{"formula": "Nb2AlN3", "sg": "C2/m, #12", "case": "S substituting for N (next to 3 Al and 3 Nb), sublattice concentration 1/18", "xc": "PBE", "density of states N(E) averaged over approximately EF ± 0.4 eV [states/eV per atom]": 0.308}
{"formula": "vanadium(III) oxybromide", "case": "isolated sheet", "xc": "rev-vdW-DF2", "density of states N(E) averaged over approximately EF ± 0.4 eV [states/eV per atom]": 0.731, "spin polarization near the Fermi level [%]": 96.27, "largest local magnetic moment (spin contribution) [μ_B]": 1.853}